Calculated properties

the aqueous cleavage of the Si-N bond of Si(OH)3-NH2 (a cluster model of silicon nitride) by acetic acid, 3 further explicit waters, etchant at 1 mol/L, associative path by r²SCAN-D4/SMD//B3LYP-D4 (remark: this method missed its lab check) => reactant-complex free energy at 25 °C, referenced to the free reactants -5.9 kJ/mol, Gibbs free energy of the first transition state (Si-O bond formation) relative to the separated reactants at 25 °C 5.0 kJ/mol, ΔG(separated reactants → intermediate adduct) at 25 °C -21.4 kJ/mol, G(TS2) − G(separated reactants) for the Si–N bond-breaking step at 25 °C 8.1 kJ/mol, ΔG of the product complex vs. separated reactants (25 °C) -26.8 kJ/mol
amorphous InGaZnO4 with a surface OH density of 6.9 nm⁻², surface Zn atom (bonded to 4 O; 1.1 Å below the adsorbate-free surface's top heavy atom) beside intact adsorbed TiCl4, surface coverage 0.86 nm⁻² by HSE06 ΔSCF on r²SCAN+rVV10 geometries (remark: its lab check passed, but had no case like this; one small patch, and a learned potential made the glass; the surface is metastable, as it has a lower form; a bond of the surface opens) => Zn 2p3/2 binding energy shift relative to the substrate peak 0.95 eV
*CHCHNH → *CHCHN + *H on the Al/Ni-terminated NiAl(110) facet by optB88-vdW//rev-vdW-DF2 (remark: the same calculation in rev-vdW-DF2 missed its lab check) => barrier height from the adsorbed reactant to the transition state 1.40 eV
one Ti atom replacing one Si atom 2.5 Å under the Si-terminated (112) face of WSi2 in its tetragonal form by RPBE on rescaled rev-vdW-DF2 geometries (remark: the same calculation in rev-vdW-DF2 missed its lab check on pure metals) => formation energy of substitutional Ti on the Si site (referenced to the elemental solids) 0.24 eV, segregation energy ΔE_seg referenced to a like site 4.4 Å beneath the surface (negative values favour this site) -0.38 eV
aqueous cleavage of the Ti-N bond of Ti(OOH)(OH)2-NHTi(OH)3 (a cluster model of titanium nitride in peroxide) by HF, 3 additional explicit H₂O, etchant at 1 mol L⁻¹, path starting with binding of the new group at the metal center by B3LYP-D4/C-PCM (remark: this method missed its lab check; the metal has fewer neighbors than in many solids, so may react far more easily than its film; the metal may hold too few waters; ωB97M-V's barriers on metals are below measured ones; forms with a further bridge, which can be much lower, were left out) => G(top) − G(bottom) at 25 °C for the two points that set the ωB97M-V barrier 20.6 kJ/mol
Ni, Mn(Ni) by RPBE => solute local moment 3.2 μB, ΔM_tot (defective minus pristine cell) 2.5 μB
GaAs:Ge (F-43m, N_Ge = 8.1×10²⁰ cm⁻³, 3.7% of As sites), periodic dopants in charge state q = 0, undoped lattice parameters from r2SCAN, w/o SOC by LAK on r²SCAN geometries (remark: not checked against measurements) => energy shift upon doping of the lowest component of the split valence band maximum -0.526 eV, SW of the lowest VBM sublevel 10 %, doping-induced shift of the second-lowest VBM-derived level 0.172 eV, share of the valence-band-edge spectral weight in the second-lowest split level 89 %
interstitial H in amorphous In-Ga oxide (In:Ga = 2:1), charge +1, as a hydroxyl whose O is bonded to In at 2.12 Å, In at 2.17 Å, In at 2.34 Å, with the next O 1.79 Å from H by r²SCAN (remark: a learned potential made the glass; this method's wavenumbers just missed their lab check) => harmonic vibrational frequency of the O-H stretch 3108 cm⁻¹, O–H bond distance 0.998 Å, QB(H) 0.61 e
GaN:Sc (8.33 cat%), layered hexagonal structure with the layers fixed flat, on a wurtzite-phase (0001) template at -2% epitaxial strain, single quasirandom Ga44Sc4N48 supercell by LDA (remark: not checked against measurements) => energy relative to the wz film 623.2 meV per formula unit
gaseous LaCl3(NHMe2)⁺, doublet, in loosely held pieces, cation of: trichloro(dimethylamine)lanthanum by ωB97X-D3(BJ) => La Hirshfeld charge 1.01 e, lowest Hirshfeld partial charge on any Cl atom -0.28 e, most positive Hirshfeld charge on a single Cl atom -0.27 e, Hirshfeld spin population on the La atom 0.00, unpaired spin population on each chlorine from Hirshfeld analysis 0.00
Mo monomer on Co(0001) with a quarter of the first-layer atoms replaced by Pt by transition-state theory on r²SCAN+rVV10 with RPBE's prefactor (remark: not checked against measurements; functionals disagree on its spin; the added element's arrangement is assumed) => surface-diffusion hop rate per path, lowest-barrier direction, 25 °C 3.2e+07 s⁻¹, surface-diffusion hop rate per path, lowest-barrier direction, 100 °C 3.9e+08 s⁻¹, surface-diffusion hop rate per path, lowest-barrier direction, 250 °C 6.8e+09 s⁻¹, surface-diffusion hop rate per path, lowest-barrier direction, 400 °C 3.3e+10 s⁻¹
Mg_Sn defect in a free-standing 1T-SnS2 monolayer by dielectric-dependent range-separated hybrid r²SCAN (remark: one charge is never the lowest in HSE06 (negative U); such values missed their lab check) => transition level ε(0/-1) measured from the VBM 2.47 eV, transition level ε(0/-1) measured down from the CBM 1.11 eV, vacuum-referenced (0/-1) charge transition level -5.55 eV, transition level ε(-1/-2) measured from the VBM 2.09 eV, transition level ε(-1/-2) measured down from the CBM 1.49 eV, vacuum-referenced (-1/-2) charge transition level -5.94 eV
dissociation of adsorbed TaHF4 into TaF4* and H* on Al-terminated Al3Ta(110) by optB88-vdW//rev-vdW-DF2 (remark: the same calculation in rev-vdW-DF2 missed its lab check) => barrier height from the adsorbed reactant to the transition state 0.33 eV
the reaction CH3C(N)NC(CH2)O* → CH3C(N)NCCH2* + O* on Cu(111) by optB88-vdW//rev-vdW-DF2 (remark: the same calculation in rev-vdW-DF2 missed its lab check) => barrier height from the adsorbed reactant to the transition state 1.36 eV
Ag at the Σ3 (110) twist grain boundary in bcc Mo, substituting on the most compressed Mo site, one solute atom per 0.84 nm² by r²SCAN (remark: this method missed its lab check) => dopant or impurity segregation energy, bulk Mo substitutional site as zero (negative if trapped) 0.10 eV
clean (100) surface of germanium with p(2×2) ordering of buckled dimers, intact adsorbed HCOOH, surface coverage 0.78 nm⁻² by r²SCAN on r²SCAN+rVV10 geometries => E_vac(with adsorbate) − E_vac(without adsorbate) -0.04 eV
a (111) superlattice of perovskite SrTiO3 and CaZrO3, 2 and 2 cation planes in turn, stress-free, space group R3, pseudocubic axes a ≤ b ≤ c, single domain at 0 K and fixed strain by r²SCAN+rVV10 with PBEsol's Born charges and ε∞ (remark: this method missed its lab check; the cell is polar, so this may be a frozen ferroelectric's response; omits the quantum motion that keeps real SrTiO3 non-polar) => k value normal to the layers between fields of ±1 MV/cm 37.4, polarization induced by 1 MV/cm (normal to the layers, in the stiffer sense) 3.08 μC/cm², energy density stored at 1 MV/cm (normal to the layers, in the stiffer sense) 1.51 J/cm³, polarization induced by 1 MV/cm (normal to the layers, in the softer sense) 3.36 μC/cm², energy density stored at 1 MV/cm (normal to the layers, in the softer sense) 1.70 J/cm³
model native oxide of Cu: Cu2O(100), bridging OH coverage 5.6 per nm², reaction O-[C6H11]* + Hf(NMe2)4 → O-Hf(NMe2)3* + [C6H11]NMe2 (Hf(NMe2)4 = tetrakis(dimethylamido)hafnium) at a full inhibitor layer of 3-hexyne (bound by hexyne + H* → C6H11*; 2.8 per nm²), less one molecule per cell,, surface cell area 1.43 nm², p = 10 Pa by transition-state theory on rev-vdW-DF2//r²SCAN+rVV10 (remark: not checked against measurements; an unconfirmed saddle; with estimated vibrations) => decadic logarithm of the rate coefficient in s⁻¹ for reaction out of the adsorbed state at 250 °C -7.8
OH-terminated amorphous SiO2 (4.1 OH nm⁻²), reaction O-[C3H9Si]* + Ru(EtCp)(dmpd) → O-Ru(EtCp)* + [C3H9Si]dmpd (Ru(EtCp)(dmpd) = (2,4-dimethylpentadienyl)(ethylcyclopentadienyl)ruthenium) at a full inhibitor layer of (dimethylamino)trimethylsilane (bound by SiMe3(NMe2) + H* → SiC3H9* + C2H7N; 2.8 per nm²), cell footprint 1.45 nm² by optB88-vdW//r²SCAN+rVV10 (remark: not checked against measurements; from a constrained structure, not a true saddle; one patch of a glass that a learned potential made; the slab has a lower form) => ΔE‡ relative to the separated reactants 3.17 eV, reaction barrier from the adsorbed state 3.95 eV
surface reaction TiF4* + AlH2* → AlH2F* + TiF3* on the Al-terminated γ-TiAl(110) surface by RPBE//rev-vdW-DF2 (remark: this method puts whole depositions too far uphill; a bond is so stretched that an adsorbate may be little more than its pieces; may include the slab's own magnetism) => reaction energy at infinite separation of the adsorbed species 0.32 eV
oxidation of the Ge–H bond in the Ge cluster model GeH(GeH3)2-H by peracetic acid in aqueous solution, 3 additional explicit water molecules, 1 M etchant, single-step oxidation by PBE0-D3(BJ)/SMD//B3LYP-D4 (remark: this method missed its lab check; the change with temperature is unreliable; B3LYP-D4 and ωB97M-V disagree, so the saddle may be misplaced; ωB97M-V's barriers for Ge and SiGe are far above those from measured etch rates) => log10(k_Eyring/s⁻¹) per bond at 80 °C with 1 mol/L etchant -2.7
Si, F(Si), neutral defect with 1 unpaired electron, F moves off the site, effectively an interstitial with an adjacent vacancy by HSE06 (partly with r²SCAN force constants) + T-matrix and Boltzmann transport (remark: the same calculation in r2SCAN missed its lab check; leaves out scattering by the defect's spin or reorientation; rough, as its spin state depends on the k-points; rough, as an atom is too loosely held to be harmonic) => κ_lat(300 K) at a defect concentration of 1×10¹⁷ cm⁻³ 172 W/(m·K), phononic thermal conductivity at 300 K with 1 × 10¹⁸ defects per cubic centimeter 160 W/(m·K), lattice thermal conductivity at 300 K for a defect concentration of 1 × 10¹⁹ cm⁻³ 115 W/(m·K), lattice heat conductivity for 1 × 10²⁰ defects per cubic centimetre at 300 K 50.1 W/(m·K)
amorphous-like RuO2 layer on Ru(0001) with 3.8 surface OH per nm² (modelling Ru's native oxide), MoCl5 adsorbed on a full inhibitor layer of (dimethylamino)trimethylsilane (bound by SiMe3(NMe2) + H* → SiC3H9* + C2H7N; 2.5 per nm²), less one molecule per cell,, cell footprint 1.57 nm² by rev-vdW-DF2//r²SCAN+rVV10 (remark: not checked against measurements; includes a rearrangement of the surface; its electronic state is in doubt; one patch of a glass that a learned potential made) => molecular adsorption energy (negative if bound) -1.54 eV
amorphous In-Ga-O with In:Ga = 3:1, O atom (bonded to 1 In and 2 Ga; 3.43 Å from the defect) at interstitial H (charge +1; as a hydroxyl; nearest metals In at 2.4 Å, Ga at 2.7 Å, In at 2.7 Å, In at 2.8 Å and In at 2.9 Å) by r²SCAN (remark: not checked against measurements; a learned potential made the glass; without the cell's charged background, about 0.2 eV higher per unit of positive charge; with the core hole its sign may differ) => ΔEB(O 1s, initial state) with respect to the pristine-film O average 0.52 eV, initial-state O 1s core-level binding energy shift relative to the same atom in the defect-free structure 0.16 eV